First-principles data

| Compound | Case | Theory | Remark | Fermi level, counted upwards from the conduction band minimum, at which the ion takes two electrons and parts into a neutral O vacancy and a distant ion (charge +1) [eV] |
|---|---|---|---|---|
| F on O's site in amorphous InGaZnO4 of low density (5.53 g/cm³) | at an O site originally bonded to Ga at 1.81 Å, Zn at 1.92 Å, In at 2.13 Å | r²SCAN | a learned potential made the glass; not checked against measurements; one site in one model | 0.32 |
| Cl_O in amorphous Ga-Zn oxide (Ga:Zn = 1:1) | on a host O site, original nearest neighbours Ga (1.86 Å), Ga (1.87 Å) and Zn (1.93 Å) | HISS | a learned potential made the glass; not checked against measurements; one site in one model | -0.81 |